DFT results

an α-In2Se3-type In2S3 bilayer with the fourfold sides facing outward, sliding AbBcA BaCcB → AbBcA CbAaC (under a normal load of 1 GPa, stacking sequence read from the bottom, uppercase = anion) was studied in rev-vdW-DF2 (remark: not checked against measurements; a layer's own planes slip at some shifts, so it may keep its form only by symmetry), where its lattice const. (fixed to the 1L value) equals 3.891 Å, its change in the electrostatic potential discontinuity, top-side minus bottom-side vacuum equals -31.1 mV, its half the magnitude of the change in 2D out-of-plane polarization on switching equals 0.138 pC/m and its critical shear stress for interlayer sliding equals 601 MPa.